{"formula": "orthorhombic dinickel silicide", "xc": "r2SCAN + Boltzmann transport", "remark": "this method missed its lab check", "electron mean free path at 295 K, as ρλ over the phonon-limited resistivity (along a) [nm]": 6.10, "electron mean free path at 295 K, as ρλ over the phonon-limited resistivity (along b) [nm]": 6.86, "electron mean free path at 295 K, as ρλ over the phonon-limited resistivity (along c) [nm]": 6.22, "current-weighted electron mean free path at 295 K (along a) [nm]": 7.25, "current-weighted electron mean free path at 295 K (along b) [nm]": 8.10, "current-weighted electron mean free path at 295 K (along c) [nm]": 6.84}
{"formula": "HfNi2Si2 (hafnium nickel silicide)", "sg": "I4/mmm, no. 139", "xc": "RPBE + Boltzmann transport", "remark": "the same calculation in r2SCAN missed its lab check", "electron mean free path at 295 K, as ρλ over the phonon-limited resistivity (along a) [nm]": 7.29, "electron mean free path at 295 K, as ρλ over the phonon-limited resistivity (along c) [nm]": 8.12, "current-weighted electron mean free path at 295 K (along a) [nm]": 8.15, "current-weighted electron mean free path at 295 K (along c) [nm]": 8.86}
{"formula": "CrB-type CaSi", "sg": "Cmcm", "xc": "PBEsol + Boltzmann transport", "remark": "the same calculation in r2SCAN missed its lab check", "electron mean free path at 295 K, as ρλ over the phonon-limited resistivity (along a) [nm]": 6.92, "electron mean free path at 295 K, as ρλ over the phonon-limited resistivity (along b) [nm]": 7.46, "electron mean free path at 295 K, as ρλ over the phonon-limited resistivity (along c) [nm]": 8.47, "current-weighted electron mean free path at 295 K (along a) [nm]": 7.88, "current-weighted electron mean free path at 295 K (along b) [nm]": 9.19, "current-weighted electron mean free path at 295 K (along c) [nm]": 9.72}
{"formula": "Li2IrIn intermetallic", "sg": "F-43m, no. 216", "xc": "r2SCAN + SOC + Boltzmann transport", "remark": "the same calculation in r2SCAN missed its lab check", "electron mean free path at 295 K, as ρλ over the phonon-limited resistivity [nm]": 12.9, "current-weighted electron mean free path at 295 K [nm]": 13.8}
{"formula": "L12 VIr3", "xc": "PBEsol + Boltzmann transport", "remark": "the same calculation in r2SCAN missed its lab check", "electron mean free path at 295 K, as ρλ over the phonon-limited resistivity [nm]": 9.24, "current-weighted electron mean free path at 295 K [nm]": 10.9}
{"formula": "B19 MoIr", "sg": "Pmma, no. 51", "xc": "r2SCAN + SOC + Boltzmann transport", "remark": "the same calculation in r2SCAN missed its lab check; the phonons aren't converged", "electron mean free path at 295 K, as ρλ over the phonon-limited resistivity (along a) [nm]": 5.20, "electron mean free path at 295 K, as ρλ over the phonon-limited resistivity (along b) [nm]": 5.00, "electron mean free path at 295 K, as ρλ over the phonon-limited resistivity (along c) [nm]": 6.47, "current-weighted electron mean free path at 295 K (along a) [nm]": 6.43, "current-weighted electron mean free path at 295 K (along b) [nm]": 5.94, "current-weighted electron mean free path at 295 K (along c) [nm]": 7.05}
{"formula": "Au2InGa2 intermetallic", "sg": "P63/mmc, no. 194", "xc": "r2SCAN + Boltzmann transport", "remark": "this method missed its lab check", "electron mean free path at 295 K, as ρλ over the phonon-limited resistivity (along a) [nm]": 10.9, "electron mean free path at 295 K, as ρλ over the phonon-limited resistivity (along c) [nm]": 8.94, "current-weighted electron mean free path at 295 K (along a) [nm]": 11.7, "current-weighted electron mean free path at 295 K (along c) [nm]": 10.4}
{"formula": "Ca2MgPd2 intermetallic", "sg": "Immm, no. 71", "xc": "PBEsol + Boltzmann transport", "remark": "the same calculation in r2SCAN missed its lab check", "electron mean free path at 295 K, as ρλ over the phonon-limited resistivity (along a) [nm]": 22.2, "electron mean free path at 295 K, as ρλ over the phonon-limited resistivity (along b) [nm]": 20.4, "electron mean free path at 295 K, as ρλ over the phonon-limited resistivity (along c) [nm]": 21.0, "current-weighted electron mean free path at 295 K (along a) [nm]": 22.9, "current-weighted electron mean free path at 295 K (along b) [nm]": 21.6, "current-weighted electron mean free path at 295 K (along c) [nm]": 23.1}